DFT results

According to transition-state theory on rev-vdW-DF2//r2SCAN+rVV10 (no better than guessing on published processes), the initial uptake of bis(ethylcyclopentadienyl)ruthenium after the inhibitor aniline (100 Pa; a layer with a one-molecule gap in each cell wherever it stays) on pristine Ru(0001) compared to a-Ta$_2$O$_5$ with a surface OH density of 4.7 per nm² (P$_{prec}$ = 10 Pa) (remark: this method missed its lab check on sticking probabilities; first steps on ideal surfaces, not a film's selectivity; one patch of a glass that a learned potential made; the limits are for a further step that takes 1 s or no time; the slab has a lower form; this approach missed its lab check on selectivity; uptake on Ru(0001) may be too high; uptake on Ta2O5 is rough) has a lower bound on the orders of magnitude by which uptake is faster on Ru(0001) than on Ta$_2$O$_5$ at 150 °C of 12.6 and an upper end of the range of log10(rate on Ru(0001) / rate on Ta$_2$O$_5$) for uptake at 150 °C of 24.5.
At the ωB97X-D3(BJ) level, gaseous PH2⁺ (singlet, cation of: phosphorus dihydride) shows a P–H interatomic distance (central atom to ligand) of 1.423 angstrom and a H-P-H bond angle of 92 °.
At the HSE06 ΔSCF on r2SCAN+rVV10 geometries level, an I atom (in HfI3; bonded to Hf; one of 3 alike) of the adsorbed product of the step Si-H* + HfI4 → Si-HfI3* + HI on Si(100)-(2×1) with the dangling bond of every dimer atom saturated by one H (areal coverage of 0.85 per square nanometer) (remark: its lab check passed, but had no case like this; the product may have lower forms) shows an I 3d5/2 binding energy (referenced to the vacuum level of the adsorbate-free surface, calibrated to one measured line) of 625.04 eV.
At the ωB97M-V//ωB97X-D3(BJ) level, gaseous InMe(NH2)2 (name: diamido(methyl)indium) (remark: not checked against measurements; a structure keeps a stray imaginary mode) shows an adiabatic IP of 8.18 eV.
According to HSE06 ΔSCF on r2SCAN geometries, a Zn atom (neighbours O at 1.88, 1.89, 1.96 and 2.26 Å; nearest metal Ga at 2.83 Å; 3.77 Å from the defect) at interstitial H (charge +1; as a hydroxyl; nearest metals Ga at 2.2 Å, Zn at 2.3 Å, Zn at 2.4 Å, In at 3.1 Å and Ga at 3.1 Å) in low-density a-InGaZnO$_4$ model with ρ = 4.75 g·cm⁻³ (remark: not checked against measurements; a learned potential made the glass; includes a lasting rearrangement of the glass; without the cell's charged background, about 0.2 eV higher per unit of positive charge) has a Zn 2p binding energy relative to the average for zinc in the defect-free film of 0.41 eV.
At the PBE0-D3(BJ) on r2SCAN+rVV10 geometries level, the reaction Al-O + H2O → Al-OH + H-O of one molecule with one Al-O bond in amorphous Al2O3 (at one 1.78 Å bond picked as typical, with the attacked Al bonded to 5 O, and the leaving O to 3 Al at angles of 129° and 136° to the bond) (remark: barely checked against measurements; a learned potential made the glass; other bonds change too; probably about 0.2 eV too low, to judge by coupled cluster on molecules; the search is unsure in glasses with a metal; the attacked bond doesn't fully break; a higher saddle may lie on the way) shows a reaction barrier measured from the free molecule and the empty glass of 1.59 eV.
At the HSE06-D3//r2SCAN+rVV10 level, SiH3(NMe2) adsorbed on amorphous SiO2 with 4.1 Si-CH3 per nm² (molecularly adsorbed at 0.69 per nm²) (remark: not checked against measurements; one small patch, and a learned potential made the glass) shows an adsorbate binding energy E$_b$ (more negative = stronger binding) of -0.63 eV.
At the DFT-PBEsol level, wurtzite BeO containing 16.7 at.% zinc relative to total cations (unstressed single-domain crystal, disorder represented by a single Be$_{40}$Zn$_8$O$_{48}$ quasirandom cell) (remark: not checked against measurements) shows a d33 of 1.9 pm/V, a d31 of -1.0 pm/V, a d15 of -1.5 pm/V and an effective d33,f of a film clamped by its substrate, along c of 1.33 pm/V.